Computed values

1. FeAs2O (#26), neutral Cu at an interstitial site, 32-atom host supercell: r2SCAN+rVV10 largest shift of a host atom 0.257 Å
2. KCdFCl2 (P21/m), neutral H interstitial, 30-atom cell: r2SCAN largest shift of a host atom 2.100 Å
3. In2Al4N3P3 (#156), neutral Al vacancy (site 3 of 4), 48-atom host supercell: r2SCAN largest shift of a host atom 0.693 Å
4. RbKMgH4 (#107), neutral K self-interstitial, 63-atom host supercell: r2SCAN largest shift of a host atom 0.475 Å
5. Al6As5Sb (#146), neutral Sb self-interstitial, 48-atom host supercell: HSE06 largest shift of a host atom 1.413 Å
6. B4PAs2Sb (#25), neutral P self-interstitial, 64-atom host supercell: r2SCAN largest shift of a host atom 1.012 Å
7. YCu4Ga (#65), neutral Y self-interstitial, 36-atom host supercell: PBEsol largest shift of a host atom 1.985 Å
8. HfPtSi (#11), neutral Pt self-interstitial, 36-atom host supercell: r2SCAN largest shift of a host atom 1.156 Å